DFT results

r2SCAN meta-GGA predicts that BaFe2N2 (Ibam, orthorhombic) has a largest atomic magnetic moment of 2.54 μB and a spontaneous magnetization of 0.00 T.
r2SCAN meta-GGA predicts that NbMoO2 (P21/c) (remark: the magnetic order is undecided) has a largest atomic magnetic moment of 0.14 μB, a spontaneous magnetization of 0.03 T, a magnitude of the spin polarisation of the Fermi-level density of states of 11 % and an energetic preference for ferromagnetism over the lowest-lying alternative ordering of 3 meV per magnetic atom.
r2SCAN meta-GGA gives MgTi2Au (Pmmm) a largest atomic magnetic moment of 0.50 μB, a spontaneous magnetization of 0.00 T, a magnitude of the spin polarisation of the Fermi-level density of states of 0.00 % and an energetic preference for ferromagnetism over the lowest-lying alternative ordering of -6 meV per magnetic atom.
r²SCAN+rVV10 predicts that ZnMnCrTe3 (P3m1, trigonal) (remark: the magnetic order is undecided) has a largest atomic magnetic moment of 4.39 μB, a spontaneous magnetization of 0.29 T, a magnitude of the spin polarisation of the Fermi-level density of states of 0.00 % and an energetic preference for ferromagnetism over the lowest-lying alternative ordering of -57 meV per magnetic atom.
r2SCAN meta-GGA predicts that ScMn2GaGe (I4mm, tetragonal) has a largest atomic magnetic moment of 3.45 μB, a spontaneous magnetization of 0.00 T, a magnitude of the spin polarisation of the Fermi-level density of states of 0.00 % and an energetic preference for ferromagnetism over the lowest-lying alternative ordering of -91 meV per magnetic atom.
r²SCAN+U predicts that tricopper diborate (P21/c, monoclinic) has a largest atomic magnetic moment of 0.73 μB, a spontaneous magnetization of 0.00 T and an energetic preference for ferromagnetism over the lowest-lying alternative ordering of -10 meV per magnetic atom.
r²SCAN+rVV10 predicts that MnSb2Se5 (Cc) has a largest atomic magnetic moment of 3.54 μB, a spontaneous magnetization of 0.17 T, a magnitude of the spin polarisation of the Fermi-level density of states of 54 % and an energetic preference for ferromagnetism over the lowest-lying alternative ordering of 17 meV per magnetic atom.
r2SCAN meta-GGA predicts that FePd7Be8 (I4132, cubic) (remark: the magnetic order is undecided) has a largest atomic magnetic moment of 2.13 μB, a spontaneous magnetization of 0.00 T, a magnitude of the spin polarisation of the Fermi-level density of states of 0.00 % and an energetic preference for ferromagnetism over the lowest-lying alternative ordering of -1 meV per magnetic atom.
r²SCAN+U gives copper(II) metasilicate (Pmc21, orthorhombic) a largest atomic magnetic moment of 0.73 μB, a spontaneous magnetization of 0.00 T and an energetic preference for ferromagnetism over the lowest-lying alternative ordering of -1 meV per magnetic atom.
r²SCAN+rVV10 predicts that Ti2V3P5 (P-6m2, hexagonal) has a largest atomic magnetic moment of 1.28 μB, a spontaneous magnetization of 0.00 T, a magnitude of the spin polarisation of the Fermi-level density of states of 0.00 % and an energetic preference for ferromagnetism over the lowest-lying alternative ordering of -78 meV per magnetic atom.
r2SCAN meta-GGA gives Sr3ThFe4Sn12 (Pm-3n, cubic) a largest atomic magnetic moment of 2.48 μB, a spontaneous magnetization of 0.00 T, a magnitude of the spin polarisation of the Fermi-level density of states of 0.00 % and an energetic preference for ferromagnetism over the lowest-lying alternative ordering of -30 meV per magnetic atom.
r2SCAN meta-GGA gives Sc2Mg3Co3 (R-3m, rhombohedral) (remark: the magnetic order is undecided) a largest atomic magnetic moment of 1.75 μB, a spontaneous magnetization of 0.28 T, a magnitude of the spin polarisation of the Fermi-level density of states of 29 % and an energetic preference for ferromagnetism over the lowest-lying alternative ordering of 0.0 meV per magnetic atom.
r²SCAN+rVV10 predicts that Rb2CuPd2S4 (Fmmm, orthorhombic) has a largest atomic magnetic moment of 0.34 μB, a spontaneous magnetization of 0.00 T and an energetic preference for ferromagnetism over the lowest-lying alternative ordering of -29 meV per magnetic atom.
r2SCAN meta-GGA gives YFe5P3 (Pnma) a largest atomic magnetic moment of 2.91 μB, a spontaneous magnetization of 0.00 T, a magnitude of the spin polarisation of the Fermi-level density of states of 0.00 % and an energetic preference for ferromagnetism over the lowest-lying alternative ordering of -53 meV per magnetic atom.
r²SCAN+rVV10 predicts that ScNbSe4 (P1, triclinic) (remark: the magnetic order is undecided) has a largest atomic magnetic moment of 0.55 μB, a spontaneous magnetization of 0.03 T and a magnitude of the spin polarisation of the Fermi-level density of states of 10 %.
r2SCAN meta-GGA gives Hf2Nb2Mn6GaAl (R3m) a largest atomic magnetic moment of 3.10 μB, a spontaneous magnetization of 0.01 T and a magnitude of the spin polarisation of the Fermi-level density of states of 1 %.